First-principles data

With r2SCAN+rVV10, we obtain for the (10-10) surface of Zr3O (space group R-3c) (4.8 Å film) (remark: doubtful: it includes the strain energy of another functional's geometry) a surface formation energy of 2.09 J/m^2.
With r2SCAN+SOC, we obtain for the (101) tetragonal CuRh$_{5}$ surface (space group P4/mmm, no. 123) (7.8 Å film) (remark: doubtful: it includes the strain energy of another functional's geometry) a surface formation energy of 2.43 J/m^2.
With PBEsol, we obtain for the (110) cubic ZnRhFeTa surface (space group F$\bar{4}$3m, no. 216) (8.5 Å film) a surface formation energy of 2.55 J/m^2.
With WC, we obtain for the (311) cubic Sn$_{2}$Ir surface (space group Fm$\bar{3}$m, no. 225) (5.7 Å film) (remark: doubtful: it includes the strain energy of another functional's geometry) a surface formation energy of 1.31 J/m^2.
Calculations on the (100) surface of HgZn2Te3 (space group I-4m2) (4.4 Å film) with HSE12 (remark: doubtful: it includes the strain energy of another functional's geometry) yield a surface formation energy of 0.17 J/m^2.
Calculations on the (110) tetragonal Mo$_{3}$Ta$_{3}$C$_{4}$ surface (space group P4mm, no. 99) (6.6 Å film) with SG4 (remark: doubtful: it includes the strain energy of another functional's geometry) yield a surface formation energy of 2.11 J/m^2.
With vdW-DF3-opt1, we obtain for the (111) surface of Hf2Rh6C (space group Fm-3m) (18.3 Å film) (remark: doubtful: it includes the strain energy of another functional's geometry) a surface formation energy of 2.63 J/m^2.
With HSE06, we obtain for the (100) surface of FrK2NbO4 (space group I-42m) (16.2 Å film) a surface formation energy of 0.33 J/m^2.
Calculations on the (100) surface of Ag3Sn (space group I4/mmm) (4.2 Å film) with MS0 (remark: doubtful: it includes the strain energy of another functional's geometry) yield a surface formation energy of 0.81 J/m^2.
Calculations on the (001) surface of ZrPdIn2 (space group Cmcm) (6.9 Å film) with HSE06 (remark: doubtful: it includes the strain energy of another functional's geometry) yield a surface formation energy of 1.54 J/m^2.
Calculations on the (101) tetragonal IrZr$_{2}$ surface (space group I4/mcm, no. 140) (6.4 Å film) with LDA (remark: doubtful: it includes the strain energy of another functional's geometry) yield a surface formation energy of 2.08 J/m^2.
With BLYP, we obtain for the (11$\bar{2}$0) rhombohedral CrRbSe$_{2}$ surface (space group R3m, no. 160) (5.7 Å film) (remark: doubtful: it includes the strain energy of another functional's geometry) a surface formation energy of 0.27 J/m^2.
Calculations on the (100) triclinic Tl$_{4}$HgS$_{2}$ surface (space group P$\bar{1}$, no. 2) (11.6 Å film) with HSE06 yield a surface formation energy of 0.14 J/m^2.
Calculations on the (110) tetragonal Al$_{2}$AuSc$_{3}$ surface (space group P4/mmm, no. 123) (9.6 Å film) with PET-OMat-S (machine-learned potential) yield a surface formation energy of 1.19 J/m^2.
Calculations on the (010) orthorhombic CoMgAs surface (space group Pnma, no. 62) (5.9 Å film) with HSE06 (remark: doubtful: it includes the strain energy of another functional's geometry) yield a surface formation energy of 1.28 J/m^2.
Calculations on the (11-20) surface of FePt2 (space group P63/mmc) (8.6 Å film) with SevenNet-l3i5 (machine-learned potential) yield a surface formation energy of 1.35 J/m^2.
Calculations on the (010) monoclinic RuPSe surface (space group P2$_{1}$/c, no. 14) (11.8 Å film) with r2SCAN yield a surface formation energy of 1.25 J/m^2.
With HSE06, we obtain for the (010) monoclinic Ca$_{5}$S$_{4}$Se surface (space group C2/m, no. 12) (8.0 Å film) a surface formation energy of 0.91 J/m^2.
Calculations on the (100) tetragonal CaB$_{2}$C$_{2}$ surface (space group I4/mcm, no. 140) (10.7 Å film) with GAM yield a surface formation energy of 1.89 J/m^2.
Calculations on the (11-20) surface of Ti4BiN2S (space group P-6m2) (6.4 Å film) with r2SCAN+SOC (remark: doubtful: it includes the strain energy of another functional's geometry) yield a surface formation energy of 1.41 J/m^2.
Calculations on the (010) surface of KSnH (space group P21/m) (9.2 Å film) with r2SCAN yield a surface formation energy of 0.45 J/m^2.
With PET-OMat-S (machine-learned potential), we obtain for the (100) orthorhombic Ga$_{4}$Y surface (space group Imma, no. 74) (6.6 Å film) a surface formation energy of 0.73 J/m^2.
With HSE06, we obtain for the (100) tetragonal CuAuPtTi surface (space group I$\bar{4}$m2, no. 119) (7.8 Å film) (remark: doubtful: it includes the strain energy of another functional's geometry) a surface formation energy of 1.90 J/m^2.
With r2SCAN+SOC, we obtain for the (010) monoclinic ZrKSe$_{2}$F surface (space group P2$_{1}$/m, no. 11) (5.7 Å film) (remark: doubtful: it includes the strain energy of another functional's geometry) a surface formation energy of 0.60 J/m^2.